Simulation summary

Al$_x$Ga$_{1-x}$As (x = 0.375)/GaAs interface, strained to GaAs (110) / HSE06 + SOC / electron barrier from the first layer into the second layer -0.294 eV / hole barrier from the first layer into the second layer -0.212 eV / calculated E$_g$(first layer) 1.811 eV / calculated E$_g$(second layer) 1.304 eV